DFT results

We ran OFR2 on substitutional In on the Ge site (InGe) in GaGeIr₂Sr₂ [P4mm] (on 1 of 4 sublattice sites) (remark: doubtful: it includes the strain energy of another functional's geometry) and found that its substitutional energy is 0.8 eV.
We ran DFT-HSE06 on O₆SbSr₂Y [P2₁/c] and found that its minimum atomic pair distance r_min is 1.985 Å.
We ran DFT-r2SCAN on the neutral B interstitial (Bᵢ) in BaP₂RhRu [I-4m2] (25 atoms per supercell) and found that its average DOS within approximately ±0.4 eV of the Fermi level is 0.300 states/eV per atom.
When Ga substituting for Si (site 2 of 2) in Sn3Si3N8 [C2] (1 in 6) is calculated with DFT-HSE06 (remark: doubtful: it includes the strain energy of another functional's geometry), the substitutional energy is 2.7 eV.
We ran HSE06+D3 on an isolated sheet of cadmium(II) iodide [P-3m1] (4L) and found that its calculated energy band gap is 3.3 eV. In the lab, bulk CdI2 (hexagonal) shows a band gap of 3.47 eV.
We ran DFT-r2SCAN on Ru substituting for Pt (site 3 of 4) in TiPt4Pd3Si8 [Pm] (1 in 8) and found that its unit cell dimension a is 5.560 Å, its unit-cell edge length b is 3.488 Å, its cell parameter along the c axis is 12.37 Å, its average nearest-neighbor distance at the 10-coordinate dopant site is 2.667 Å and its relative change in volume per atom is -0.683 %.
We ran DFT-PBEsol on AlGa₃Mn₄Nb₄Ru₄ [P-43m] and found that its cell volume per atom is 14 Å³ per atom.
When the (110) surface of MnFe2PdNi2 [P4/mmm] (5.5 Å film) is calculated with r2SCAN+rVV10, the specific surface energy is 2.3 J/m^2.
We ran DFT-HSE06 on Te substituting for Se in Mg3ZnSe4 [P-43m] (25% Te) and found that its calculated widest DOS gap near the Fermi level EF is 2.703 eV and its calculated occupied-unoccupied gap is 2.703 eV.
We ran DFT-PBEsol on substitutional Ge on the Sb site (GeSb) (next to 1 Ga and 3 In) in As₅Ga₂In₆Sb₃ [Pm] (on 1 of 6 sublattice sites) and found that its substitutional energy is 0.5 eV.
When the (010) surface of Ag2Cr2SiS6 [C2/m] (10.2 Å film) is calculated with DFT-HSE06 (remark: not the ground state), the CBM depth below vacuum is 4.2 eV.
We ran MN15 on BiCuO₂ [Immm] and found that its calculated widest DOS gap near the Fermi level EF is 3.438 eV and its calculated occupied-unoccupied gap is 3.438 eV.
We ran PET-OMat-S (machine-learned potential) on a (110) slab of AsCoO₄ [Imma] (6.0 Å thick film) and found that its specific surface energy is 0.7 J/m^2.
When a (11-20) slab of LaO₆SbSn [P312] (5.3 Å thick film) is calculated with DFT-PBEsol, the valence band maximum below the vacuum level is 7.0 eV.
We ran r2SCAN+D3(BJ) on CuO₃S [C2/m] and found that its unit cell dimension a is 6.405 Å, its unit-cell edge length b is 6.964 Å and its cell parameter along the c axis is 6.678 Å.
We ran r2SCAN+rVV10 on an isolated sheet of Se₄Sn₃ [R-3m] (2L) and found that its cleaving energy is 0.3 J/m^2.